Calculated properties

Al (space group Fm-3m), V solute–vacancy exchange jump into a neighboring Al site, 2.83 Å jump with fractional vector 0, 0.5, 0.5 by PBEsol + a wind-force scattering model (remark: the same calculation in r2SCAN missed its lab check; not relaxed in its magnetic state) => electron-wind coefficient K, the wind's effective charge times the resistivity (negative if pushed along the electron flow) (current along the jump) -1093 μΩ cm
alpha-Si3N4 (space group P31c), Ce on Si's site, on the 6c site with 4 N neighbours at a mean 1.74 Å, with the pure elements as reservoirs by r2SCAN with HSE06 band edges (remark: not converged with the cell's size; not checked against measurements) => formation energy with Fermi level in mid gap 2.71 eV, most stable charge with Fermi level in mid gap -1 e
free pair of neutral technetium and lead atoms, lowest electronic state found, spin-unrestricted by scalar-relativistic r2SCAN => net number of unpaired spins (0.4 Å apart) 3, net number of unpaired spins (0.45 Å apart) 3, net number of unpaired spins (0.5 Å apart) 1, net number of unpaired spins (0.6 Å apart) 1, net number of unpaired spins (0.7 Å apart) 1, net number of unpaired spins (0.8 Å apart) 1
ordered Ge<sub>0.25</sub>Si<sub>0.75</sub> (space group P-4m2), Mn at the Ge position, an ordered alloy by DD-RSH-CAM (remark: a charge may not be stable; this method missed its lab check) => highest stable charge 1 e
rupture of the Si–O bond of Si(OH)<sub>2</sub>F-OSiH<sub>3</sub> (a molecular model of SiO<sub>2</sub>) on water attack assisted by 1,2-diaminoethane in aqueous medium, 3 further explicit waters, etchant at 1 mol/L, associative path by LC-ωPBE-D3(BJ)/SMD//B3LYP-D4 (remark: this method missed its lab check) => Gibbs energy of the reactant complex relative to the separated reactants (25 °C) -12.0 kJ/mol, Gibbs energy of the first transition state relative to the separated reactants (Si-O forms and 2 H transfers, 25 °C) 32.6 kJ/mol, Gibbs energy of the intermediate relative to the separated reactants (adduct, 25 °C) -2.8 kJ/mol, Gibbs energy of the second transition state relative to the separated reactants (Si-O breaks, 25 °C) 29.4 kJ/mol, Gibbs energy of the product complex relative to the separated reactants (25 °C) -4.8 kJ/mol
O vacancy decorated with NH near the interface of amorphous Al<sub>2</sub>O<sub>3</sub> on amorphous InGaZnO<sub>4</sub>, 0.2 Å into the amorphous InGaZnO4 from interface 1 by TASK (remark: one site in one model; the glass itself may hold the carrier; the passivant doesn't stay bonded at the defect; includes a wider rearrangement of the stack; an unsure charge correction; the same calculation in HSE06 missed its lab check) => transition level above valence band of amorphous InGaZnO4 (+3/0) 0.63 eV
parallel bilayer of WS2 with its upper layer shifted 1/6 of the cell's long diagonal from AbA AbA stacking, at +4% biaxial strain, sites lettered from the bottom, anions in capitals, AbA BcB is at 1/3 by r2SCAN+rVV10 (remark: not checked against measurements) => energy relative to AbA BcB stacking 48.04 meV per unit cell, interlayer spacing between the facing atomic planes 3.460 Å, electrostatic potential step (vacuum above minus below) -10.3 mV
atomic Al on single-layer graphene (isolated adatom) by DFT-PBEsol (remark: the same calculation in r2SCAN+rVV10 missed its lab check on metal adatoms) => adsorption energy from the free atom (negative if bound) -1.264 eV
CCHCHO adsorbed on the Cu(111) surface by rev-vdW-DF2 (remark: this method missed its lab check) => formation energy (against CH4(g), H2O(g) and H2(g)) 5.08 eV
A-type La<sub>2</sub>O<sub>3</sub>, Se at the O position, on the 1a site with 6 La + 6 O neighbours at a mean 2.94 Å by DFT-r2SCAN (remark: may be far off, from a poor partition) => Bader charge of the Se atom (defect charge 0) -1.23 e, Bader charge of the Se atom (defect charge -1) -1.24 e
wurtzite Ga0.75Sc0.25N with La on 2.08% of the cation sites, stress-free, one quasi-random Ga35Sc12LaN48 cell by DFT-PBEsol (remark: not checked against measurements) => electromechanical coupling kt² 7.4 %
hydroxylated α-Al<sub>2</sub>O<sub>3</sub>(0001) slab carrying 15.3 bridging OH groups per square nanometer of surface, C atom (bonded to H and 2 C; one of 5 alike) of intact adsorbed MgCp2, coverage 0.73 per nm² by r2SCAN ΔSCF on r2SCAN+rVV10 geometries (remark: its lab check passed, but had no case like this; partly dissociated, with a bond stretched by over 18%) => core-level C 1s binding energy (from the vacuum level of the adsorbate-free surface, calibrated to one measured line) 287.19 eV